Simulation summary

HSE06 run on TiNbMoCu (F-43m), +0.5% biaxial strain in the (001) plane (remark: without LO-TO splitting) finished: highest zone-center phonon frequency = 239 cm⁻¹